DFT (PBE) predicts that Pt6ScTmB2 (P4mm, no. 99) has a mass per unit volume of 15.01 g cm⁻³, an E_hull (compound itself excluded from the hull) of 8 meV atom⁻¹ and a DOS at the Fermi level of 0.20 per eV per atom.